binary-encounter-Bethe (BEB) theory on G0W0 levels//ωB97X-D3(BJ) predicts that gaseous SiH3(NH2) (name: aminosilane) (remark: not checked against measurements) has a total electron ionization cross section at 12 eV of 0.208 Å², a total electron ionization cross section at 15 eV of 1.05 Å², a total electron ionization cross section at 20 eV of 2.78 Å², a total electron ionization cross section at 30 eV of 5.22 Å², a total electron ionization cross section at 50 eV of 6.99 Å² and a total electron ionization cross section at 70 eV of 7.24 Å². binary-encounter-Bethe (BEB) theory on G0W0 levels//ωB97X-D3(BJ) gives gaseous SnCl3(hfac) (name: trichloro(hexafluoroacetylacetonato)tin) (remark: not checked against measurements) a total electron ionization cross section at 12 eV of 0.139 Å², a total electron ionization cross section at 15 eV of 2.33 Å², a total electron ionization cross section at 20 eV of 7.55 Å², a total electron ionization cross section at 30 eV of 16.9 Å², a total electron ionization cross section at 50 eV of 26.2 Å² and a total electron ionization cross section at 70 eV of 29.2 Å². binary-encounter-Bethe (BEB) theory on G0W0 levels//ωB97X-D3(BJ) predicts that gaseous SnMe3(NCO) (name: (isocyanato)trimethyltin) (remark: not checked against measurements) has a total electron ionization cross section at 12 eV of 0.520 Å², a total electron ionization cross section at 15 eV of 1.97 Å², a total electron ionization cross section at 20 eV of 6.13 Å², a total electron ionization cross section at 30 eV of 12.1 Å², a total electron ionization cross section at 50 eV of 16.9 Å² and a total electron ionization cross section at 70 eV of 18.0 Å². binary-encounter-Bethe (BEB) theory on G0W0 levels//ωB97X-D3(BJ) gives gaseous B(iPr)Cl2 (name: dichloro(isopropyl)borane) (remark: not checked against measurements) a total electron ionization cross section at 12 eV of 0.123 Å², a total electron ionization cross section at 15 eV of 1.83 Å², a total electron ionization cross section at 20 eV of 5.91 Å², a total electron ionization cross section at 30 eV of 11.7 Å², a total electron ionization cross section at 50 eV of 16.4 Å² and a total electron ionization cross section at 70 eV of 17.2 Å².